Formula & Functional & Result \\
\hline
hexagonal Ti(10-10) grown on cubic SiC2N4(100) & r²SCAN+rVV10 & shortest interatomic distance across the interface 1.95 angstrom \\
Fm-3m NdS(100) on Pnma LaYO3(100) & r²SCAN+rVV10 & shortest interatomic distance across the interface 2.34 angstrom; interfacial dipole shift 0.370 eV \\
fcc Pd(110) grown on spinel Mg2GeO4(110) & r²SCAN+rVV10 & shortest interatomic distance across the interface 1.98 angstrom; interfacial dipole shift -0.909 eV \\
tetragonal CuAl2(211) grown on tetragonal SrCu2O2(100) & r²SCAN+rVV10 & shortest interatomic distance across the interface 1.71 angstrom; interfacial dipole shift 1.10 eV \\
Pm-3m ErMg(110) on Pnma GeS(001) & r²SCAN+rVV10 & shortest interatomic distance across the interface 2.43 angstrom; interfacial dipole shift -0.867 eV \\
Pmmn CuTe(001) on R-3m B(10-11) & r²SCAN+rVV10 & shortest interatomic distance across the interface 2.26 angstrom; interfacial dipole shift -0.495 eV \\
cubic C(111) grown on half-Heusler HoAuSn(110) & r²SCAN+rVV10 & shortest interatomic distance across the interface 2.21 angstrom \\
Pm-3n Mo3Si(100) on R-3 CaMgC2O6(10-14) & r²SCAN+rVV10 & shortest interatomic distance across the interface 2.30 angstrom; interfacial dipole shift 1.23 eV \\
cubic TiN(100) grown on rhombohedral NaInSe2(01-12) & r²SCAN+rVV10 & shortest interatomic distance across the interface 2.66 angstrom; interfacial dipole shift -2.13 eV \\
cubic ZrN(100) grown on cubic SrO(100) & r²SCAN+rVV10 & shortest interatomic distance across the interface 2.12 angstrom; interfacial dipole shift 1.51 eV \\
Cmcm Pd3Te2(010) on P-4m2 CdZnTe2(001) [zincblende (100)] & r²SCAN+rVV10 & shortest interatomic distance across the interface 2.54 angstrom; interfacial dipole shift 0.168 eV \\
cubic CoAl(110) grown on monoclinic Al2O3(100) & r²SCAN+rVV10 & shortest interatomic distance across the interface 2.11 angstrom; interfacial dipole shift 0.945 eV \\
tetragonal ZrS(001) grown on CrB-type TaB(010) & r²SCAN+rVV10 & shortest interatomic distance across the interface 2.37 angstrom \\
hexagonal Cd(0001) grown on trirutile ZnSb2O6(101) & r²SCAN+rVV10 & shortest interatomic distance across the interface 2.15 angstrom; interfacial dipole shift -1.93 eV \\
hexagonal Sc2O2S(0001) grown on cubic Si(111) & r²SCAN+rVV10 & shortest interatomic distance across the interface 1.79 angstrom \\
P21/m HfTe3(001) on P-3m1 MgCl2(0001) & r²SCAN+rVV10 & shortest interatomic distance across the interface 3.74 angstrom; interfacial dipole shift 0.0810 eV \\